Simulation summary

| Compound | Case | Functional | Remark | Result |
|---|---|---|---|---|
| a free-standing (010) film of 4 cation layers cut from monoclinic (P21/c) ZrO2 | bare | r²SCAN on r²SCAN+rVV10 geometries | not checked against measurements; the film left that phase as it relaxed, and what it became depends on the search | surface excess energy per unit area relative to the parent crystal, averaged over both sides 1.180 J/m^2; relative energy with the bulk monoclinic (P21/c) phase set to zero 493.5 meV per cation; absolute electrostatic potential energy difference between the vacuum regions on either side of the slab 0.00 eV |
| isolated slab with 4 metal-atom layers built from bulk ferroelectric Pca21 HfO₂ in the (001) orientation | polar along c, unpassivated, lateral cell optimized, areas and face polarities as cut | one-shot HSE06 on r²SCAN+rVV10 orbitals and geometries | not checked against measurements; the film left that phase as it relaxed, and what it became depends on the search | surface excess energy per unit area relative to the parent crystal, averaged over both sides 1.020 J/m^2; relative energy with the bulk monoclinic (P21/c) phase set to zero 488.8 meV per cation |